- TiGa (P4/mmm): DFT (r2SCAN) (remark: doubtful) lattice constant c 12.73 Å